surface obtained by adding 4.7 O atoms per nm² to bare W(110), recoil ejection of WO2 from the surface, kick along the outward normal to the group WO2 as a whole with ligands that it shared with its neighbours, which has 10 W-W and 4 O-W bonds to the surface and whose W lies 1.15 Å below the highest atom, 0.85 nm² cell at 0 K; RPBE on r2SCAN geometries (remark: the same calculation in r2SCAN missed its lab check on differences between elements' cohesive energies); single-point removal energy of neutral WO2 with no geometry optimization 14.01 eV
copper dialuminide (CuAl2) (I4/mcm), Rh randomly substituted for Cu, Cu-site fraction 9%, overall site fraction 2.9/100; r2SCAN on PBEsol geometries; approximate relative contribution of copper to the PDOS at E_F 47 %; approximate relative contribution of aluminum to the PDOS at E_F 42 %; approximate relative contribution of rhodium to the PDOS at E_F 10 %
sapphire (aluminum oxide), Ca–F complex (Ca_Al–F_O), most stable configuration of each charge state; r2SCAN meta-GGA (remark: not checked against measurements); V_rel (q = +1, E_F = VBM) 13.2 Å3; defect relaxation volume in charge state +1 at E_F = E_CBM 21.1 Å3
amorphous indium-zinc oxide (5:1 In:Zn), O atom (bonded to 4 In; 3.11 Å from the defect) at an O vacancy (charge 0; the missing O was bonded to 3 In and 1 Zn; nearest metals In at 2.0 Å, In at 2.2 Å, In at 2.5 Å, Zn at 3.3 Å and In at 3.5 Å); LAK on r2SCAN geometries (remark: such values missed their lab check; a learned potential made the glass; it may ionize in a larger cell); ¹⁷O quadrupole coupling C_Q (eQV_zz/h) 3.26 MHz
amorphous InGaZnO_x (In/Ga/Zn molar ratio 1/4/1), O atom (of a hydroxyl; neighbours In at 2.16 Å (which has 6 O), In at 2.45 Å (6 O); H at 0.970 Å; 0.97 Å from the defect) at interstitial H (charge +1; as a hydroxyl; nearest metals In at 2.5 Å, In at 2.7 Å, Ga at 3.0 Å, In at 3.2 Å and In at 3.3 Å); r2SCAN with a full core hole (remark: such values missed their lab check; a learned potential made the glass); O K-edge onset energy relative to that of the same atom in the defect-free cell 1.65 eV; E_centroid(with defect) − E_centroid(without defect) for the same atom's O K-edge absorption 0.29 eV
Zn7MgSe8 (F-43m), interstitial H (H_i), chemically ordered alloy; r2SCAN with HSE06 band edges (remark: a lower state may be missing; the host's gap may be too narrow); (+1/-1) charge transition level above the VBM 1.65 eV; (+1/-1) charge transition level below the CBM 0.85 eV
(101) surface of α-cristobalite SiO2 with 4.9 Q³ silanols per nm², reaction OH* + NH3 → NH2* + H2O (surface group's replacement), 1.63 nm² supercell; transition-state theory on r2SCAN+rVV10 (remark: not checked against measurements; a higher saddle may lie on the way); log10 of the first-order rate constant in s⁻¹ for barrier crossing from the adsorbed state at 300 °C -3.6; log10 of the first-order rate constant in s⁻¹ for barrier crossing from the adsorbed state at 400 °C -1.4
beta-silicon nitride (P6_3/m), interstitial P (P_i), charge state +2, 1 unpaired electron; r2SCAN meta-GGA; minimum phosphorus–nitrogen separation r_min 1.91 Å; P–N stretching force constant for the nearest N atom 3.2 eV/Å²; distance between P and its 2nd closest neighboring N atom 1.92 Å; P–N stretching force constant for the 2nd nearest N atom 3.5 eV/Å²; minimum phosphorus–silicon separation r_min 2.50 Å; P–Si stretching force constant for the nearest Si atom 6.8 eV/Å²